Rb2LiPbF6 (rubidium lithium lead fluoride) (R-3m) was studied in r2SCAN + SOC, where its spin splitting of the valence band equals 0.00 meV, its valence-band spin-splitting constant equals 0.00 eV Å, its magnitude of the conduction-band spin splitting equals 0.00 meV and its coefficient α of the linear-in-k spin splitting in the conduction band equals 0.00 eV Å.